Within r²SCAN, Li2PdPt (P-6m2) is found to have a magnetic moment of 0.00 μB/atom.
Within r²SCAN, Na2ZnSn4Ge (Cc) is found to have a magnetic moment of 0.00 μB/atom.
WSeS (P-6) was studied in r2SCAN+rVV10, where its magnetic moment equals 0.00 μB/atom.
Al3CsSi (Pnma, no. 62) was studied in r²SCAN, where its magnetic moment equals 0.00 μB/atom.
Ag2LiSb (I4/mmm, no. 139) was studied in r²SCAN, where its magnetic moment equals 0.00 μB/atom.
Within r²SCAN, NbNa4O4 (I-42m, no. 121) is found to have a magnetic moment of 0.00 μB/atom.
Ga2PdY (Cmcm, no. 63) was studied in r²SCAN, where its magnetic moment equals 0.00 μB/atom.
Within r2SCAN+rVV10, ordered Sn0.5Ge0.5S (Pmc21, no. 26) is found to have a magnetic moment of 0.00 μB/atom.
AgCdInSiP2S2 (P-421m) was studied in r²SCAN, where its magnetic moment equals 0.00 μB/atom.
SO2Cl2 (Fdd2) was studied in optB86b-vdW, where its magnetic moment equals 0.00 μB/atom.
Li2O2 (P-6m2) was studied in r²SCAN, where its magnetic moment equals 0.00 μB/atom.
CsDySb2Se5 (Pnma) was studied in r2SCAN+rVV10 (remark: 4f moments left out), where its magnetic moment equals 0.00 μB/atom.
Within r²SCAN, Ta3Ti4N8 (P4332, no. 212) is found to have a magnetic moment of 0.00 μB/atom.
TiZn2Sn (P4/mmm) was studied in r²SCAN, where its magnetic moment equals 0.00 μB/atom.
Hf2Te (Pnma, no. 62) was studied in r²SCAN, where its magnetic moment equals 0.00 μB/atom.
Nb3LiO5F6 (C2/c, no. 15) was studied in r2SCANh, where its magnetic moment equals 0.00 μB/atom.